Si(001)-(2×1):H surface (termination intact outside the sites involved), band of the rock of SnH3 bonded to Ge (2 modes per cell) at the reacting site after the step SnH4(g) → SnH3* + H* (at the two atoms of one dimer (bare Ge and bare Ge)), computational cell 2.4 nm² in area; rev-vdW-DF2 (remark: the product may have lower forms); intensity-weighted centroid of the harmonic frequencies 358 cm^-1
amorphous SiO2 with 4.1 OH per nm², band of the O-H stretch of hydrogen-bonded OH bonded to Si (the lower in wavenumber of 2 such; one mode per cell) at the reacting site before the step O-H* + SiMe3(NMe2) → O-SiMe2(NMe2)* + CH4, 1.5 nm² cell; PBEsol (remark: such values missed their lab check in r2SCAN+rVV10; one small patch, and a learned potential made the glass); ν̃_harm 3166 cm^-1